Q: What does r²SCAN+D3(BJ) give for CBr₄N₂S₃ (Pna2₁) (remark: doubtful)?
A: The hole mass (harmonic mean over directions) is 3.074 m_e.

Task: estimate the GGA-PBEsol result for rhombohedral perovskite lanthanum chromite (-1.5% biaxial strain in the (10-10) plane) (remark: doubtful).
Answer: hole mass (harmonic mean over directions) 4.685 m_e

Task: estimate the DFT-LDA result for rhombohedral S (R-3) (at 1.5 GPa).
Answer: hole mass (harmonic mean over directions) 1.153 m_e

Q: What does r²SCAN give for GaSr₂O₃Br (P4/nmm) (at 9 GPa)?
A: The hole mass (harmonic mean over directions) is 1.460 m_e.